First-principles data

At the HSE06 hybrid DFT level, missing O atom with 2 F atoms added, near the boundary of monoclinic HfO₂(001) on amorphous SiO₂ (depth in a-SiO₂ = 2.0 Å, relative to interface 1) (remark: one site in one model; not checked against measurements) shows a binding energy (positive if bound) relative to 2 free F atoms (Fermi level at the VBM of monoclinic HfO2) of 3.49 eV and a binding energy (positive if bound) relative to 2 free F atoms (Fermi level at mid-gap of monoclinic HfO2) of 9.18 eV.